Computed values

Na2MoTe4O12 in C2/c, No. 15
functional: DFT (r2SCAN)
net spin moment: 0.00 Bohr magnetons per atom

ordered Hf0.5Ti0.5O2 in C2, No. 5
functional: hybrid DFT (HSE06)
calculated Eg (direct): 4.07 eV
calculated band gap with SOC: 3.80 eV
measured: Hf0.5Ti0.5O2 (orthorhombic, Pbcn): optical gap 3.42 eV (film, annealed, indirect allowed transition, XPS Hf:Ti 0.38:0.62, optical absorption)

Cu6Cd5PdAl6S18 in Cm, No. 8
functional: r²SCANh
mean atomic volume: 20.3 Å3/atom

PbSnS2 in P21/c, No. 14
functional: HSE06+D3
enthalpy of formation: -0.56 eV atom⁻¹

LiCuGa2S4 in I-42m
functional: DFT (r2SCAN)
enthalpy of formation: -0.94 eV atom⁻¹

KZr2O3 in P63/mmc, No. 194
functional: DFT (r2SCAN)
crystal density: 5.51 g/cm3
energy relative to competing phases: 242 meV atom⁻¹
cohesive energy per atom: 6.06 eV atom⁻¹
DOS at EF: 0.32 per eV per atom

Ba13LaAcSn13O42 in P1
functional: DFT (PBEsol)
calculated band gap Eg: 1.61 eV

In3Te2Se in C2/m, No. 12
functional: DFT (r2SCAN)
mean atomic volume: 35.3 Å3/atom

Ta3W2PdSb in I4/mmm, No. 139
functional: DFT (r2SCAN)
crystal density: 14.39 g/cm3
energy relative to competing phases: 102 meV atom⁻¹
cohesive energy per atom: 6.75 eV atom⁻¹
DOS at EF: 0.56 per eV per atom

Y5Ni8Rh4 in I-4m2, No. 119
functional: DFT (PBEsol)
modulus of rigidity: 52 GPa
Young's modulus (Y): 139 GPa

ZrSnN2 in R3m, No. 160
functional: hybrid DFT (HSE06)
enthalpy of formation: -0.64 eV atom⁻¹

MnBrCl in Pmmn, No. 59
functional: r²SCAN+rVV10
mean atomic volume: 27.6 Å3/atom

Cu5AuGa2Al4O12 in P2/m
functional: HSEsol
calculated band gap Eg: 2.99 eV

Mg11V10O21 in Cm, No. 8, (113) face
functional: DFT (r2SCAN)
remark: may be polar
surface energy γ: 1.95 J/m^2

Ta2NbOs2 in I4/mmm, No. 139
functional: DFT (r2SCAN)
modulus of rigidity: 93 GPa
Young's modulus (Y): 249 GPa

Zn2SiO4 (zinc orthosilicate) in R-3, No. 148, neutral V_{O} center
functional: DFT (r2SCAN)
net magnetic moment of the vacancy supercell relative to the pristine supercell: 0.00 μ_B

MoAlSi in I4mm, (105) surface
functional: DFT (r2SCAN)
surface energy γ: 1.87 J/m^2

Cs3CaH5 in Immm, No. 71, (001) face
functional: r²SCAN+rVV10
surface energy γ: 0.33 J/m^2

Fe7Co2 in P-3m1, No. 164, (01-12) face
functional: DFT (r2SCAN)
work function Φ: 4.37 eV

(H3O)8NiSn3(Cl2)Cl22·32H2O in P1, No. 1
functional: r²SCAN+rVV10
remark: the magnetic order is undecided
largest atomic magnetic moment: 1.58 μ_B
magnetization: 0.01 T

NdGaCl4 in I41/amd, No. 141, (101) face
functional: r²SCAN+rVV10
surface energy γ: 0.22 J/m^2

Tb3Ir2Ge3 in Cmcm, No. 63, (001) face
functional: RPA, on RPBE's structures
adsorption energy of CO in the random phase approximation: -1.58 eV

murdochite-type PbCu6O8
functional: r²SCAN+U
enthalpy of formation: -0.84 eV atom⁻¹

KCoO2 in R-3m, No. 166, (11-26) face, NM calculation
functional: r²SCAN+U+rVV10
surface energy γ: 1.57 J/m^2